## Pd₈Te(100) slab (#139), thickness t = 8.3 Å
PBEsol results
workfunction: 4.85 eV

## LaSO (#64), Cl incorporated on the S sublattice (ClS), doped with 8.33% chlorine
PBEsol results
remark: doubtful: the moment doesn't fit the electron count, so bands are partly filled on this k-mesh
net spin magnetization integrated over the cell: 0.820 Bohr magnetons
largest single-site spin moment (m_max): 0.259 Bohr magnetons

## Zr6C2N, (101) film, about 10 Å thick ({301} on the underlying tetragonal axes), with Ge for the outermost C
v2-sregTM results
workfunction: 4.73 eV

## Fe₃PtPdNi₃ (#99), Ag incorporated on the Pd sublattice (AgPd), site fraction 1/4
r2SCAN results
substitution energy: 1.30 eV